Simulation summary

## fcc Ir symmetric tilt Σ5 (210)/[001] GB with Sn solute, Ir-site substitution, d = 1.9 Å from the GB plane, GB area per solute 0.83 nm²
r2SCAN results
remark: this method missed its lab check
energy change on moving the solute from a substitutional site in bulk Ir to the segregation site: -0.74 eV